DFT (r2SCAN) predicts that K(i) migration in zincite (OZn) (path: the lowest for long-range travel within one plane, charge +1) (remark: a rival form or path lies close; not checked against measurements) has a volume of migration, defined as +∂Em/∂p of 5.3 Å³, a rate of change of the diffusion barrier with equibiaxial tensile strain in the (001) plane of -124 meV/%, a minimum strain derivative of the migration barrier over orientations, uniaxial stress along [100] (tensile strain positive) of -35 meV/% and an upper limit over orientations of the slope of hopping barrier versus tensile strain, uniaxial loading along [100] of -29 meV/%. r2SCAN+rVV10 predicts that a surface Zn atom (bonded to 3 O, and to Cl of the adsorbate; 1.7 Å below the adsorbate-free surface's top heavy atom) beside intact adsorbed InCl3 on bare amorphous InGaZnO4 substrate (adsorbed at an areal density of 0.86/nm²) (remark: one small patch, and a learned potential made the glass) has a length of the shortest zinc–oxygen bond of 1.91 angstrom, a largest bonded Zn–O distance of 2.01 angstrom and a distance from surface Zn to the bonded Cl atom of the adsorbate of 2.28 angstrom. r2SCAN+rVV10 gives substitutional Sc on the Al site with a paired N vacancy at the 180° domain boundary on the (11-20) plane in wurtzite AlN (armchair-type inversion boundary, defect complex of charge +1 at fractional coordinates (0.333, 0.667, 0) and (-0.333, 0.333, 0) of the nonpolar parent phase, one per 107 Å² of wall, flat-wall motion imposed) (remark: not checked against measurements; uncorrected for its images' field, which can attract the wall) an overall energy barrier for the domain wall to pass the defect, easier direction of 2.336 eV and a ΔE_barrier for the DW to pass the defect, overall, harder direction of 2.378 eV. RPBE//rev-vdW-DF2 predicts that the reaction dmbd* + O* → CH3C(CH)C(CH2)CH3* + OH* on Ru(0001) (dmbd: 2,3-dimethylbutadiene) has a transition-state energy relative to the separately adsorbed reactants of 1.35 eV. PBE0-D3(BJ)/SMD//B3LYP-D4 with no outer waters predicts that the aqueous equilibrium [Ga(H2O)6]³⁺ + C3H3N2⁻ ⇌ [Ga(C3H4N2)(OH)(H2O)4]²⁺ + H2O (ligand, in any protonation state: pyrazole) (remark: the same calculation in ωB97M-V/SMD missed its lab check; the method's mean absolute error on like measurements is 8.8 log units) has a log K for binding at 25 °C of 27.2. DFT-PBEsol predicts that the N-terminated rock-salt TiN(111) / bcc Mo(110) junction (listed from the bottom up, matched at 9:10 surface cells, strained by up to 0.7%, close-packed rows parallel) (remark: the same calculation in r2SCAN missed its lab check; an idealized interface) has a Mo-on-TiN work of adhesion of 5.59 J m-2. ωB97M-V//ωB97X-D3(BJ) predicts that the gas-phase dissociative electron attachment e⁻ + AlH2(nPr) → AlH(nPr) + H⁻ (remark: not checked against measurements) has a thermochemical threshold Eth(0 K) of 2.89 eV. r2SCAN on r2SCAN+rVV10 geometries gives the adsorbed product of the step O-H* + O-SiPh(OMe)2* → (O)2SiPh(OMe)* + MeOH (earlier: SiPh(OMe)3 binds at O-H and loses OMe as MeOH) on a-SiO2 (4.1 OH/nm²) (adsorbed at an areal density of 0.69/nm²) (remark: one small patch, and a learned potential made the glass; the surface is metastable, as it has a lower form; the product may have lower forms) a ΔE_vac (adsorbate-covered minus adsorbate-free surface) of -0.57 eV. RPBE//rev-vdW-DF2 gives Cp adsorbed on Al/Ni-terminated NiAl(110) precovered with 3.7 I per nm² (slab area 1.64 × 10⁻¹⁴ cm² per cell) (remark: the same calculation in rev-vdW-DF2 missed its lab check on clean surfaces) an E_f (vs. CH4(g), H2(g)) of 7.13 eV. PBEsol on r2SCAN+rVV10 geometries gives a short-circuited capacitor of (001)-oriented monoclinic Hf0.5Zr0.5O2 (space group P21/c) with (0001)-oriented ruthenium electrodes (8 cation planes thick, ordered alloy, clamped to the polar phase's lattice, twofold axis a along the polar phase's long axis, hcp Ru strained to fit the film, abrupt single-domain model) (remark: the same calculation in HSE06 missed its lab check; the electrode is strained by up to 5.9%) a (φn,top + φn,bottom)/2 of 1.04 eV and a mean Schottky barrier for holes at the two interfaces of 2.75 eV. DFT-PBEsol gives the band of the symmetric C-H stretch of CH2 bonded to C and N (the higher in wavenumber of 2 such; one mode per cell) at the reacting site after the step Hf(NEtMe)4 → Hf(NEtMe)3* + NEtMe* on clean Si(100)-p(2×2) with buckled dimers (computational cell 1.2 nm² in area) (remark: the product may have lower forms) an average length of the stretching bonds of 1.112 angstrom. optB88-vdW//rev-vdW-DF2 gives the reaction Ti(cyclo[CCHCHCHCH])* → Ti* + cyclo[CCHCHCHCH]* on Al-terminated γ-TiAl(110) (remark: this method puts whole depositions too far uphill) an energy change of the surface reaction, each species adsorbed on its own of 1.80 eV. CCSD(T)//PBE0-D3(BJ) gives the gas-phase reaction Zr(OMe)4 + HF → ZrF(OMe)3 + MeOH (remark: not checked against measurements) a ΔH_rxn at 298 K of -42.1 kJ mol⁻¹. rev-vdW-DF2 predicts that the elementary step C2H6* → 2CH3* on CoSi2(110) (Co/Si-terminated) has a TS bond distance of the cleaving C–C bond of 2.02 angstrom, an absolute value of the transition-state imaginary frequency, frozen slab of 600 cm^-1, a transition-state net Bader charge of the adsorbate of -0.13 e and a ΔZPE‡ (forward) of -0.07 eV. ωB97X-D3(BJ) gives the gas-phase proton-transfer reaction Rh(CH2CHCH2)3 + H2O2 → Rh(CH2CHCH2)2(OOH) + CH3CHCH2 a r(Rh–C) of the reacting bond in the first reactant of 2.13 angstrom, a Rh–C Mayer bond order in the first reactant (reacting bond) of 1.77, a first reactant's Hirshfeld charge on rhodium of 0.39 e, a second reactant's reacting H–O bond length of 0.97 angstrom and a Mayer bond order (MBO) of the reactive H–O bond in the second reactant of 0.98. r2SCAN on r2SCAN+rVV10 geometries gives Si substituting for Al at the 180° domain wall on (21-30) in wurtzite AlN (charge state +1, one defect per 81 Å² of an IDB* kinked every 2½ cells, wall step displacing the kinks, -2% biaxial strain perpendicular to the polarization) (remark: not checked against measurements) a barrier to domain-wall motion in the defect-free reference, same wall area of 1.248 eV.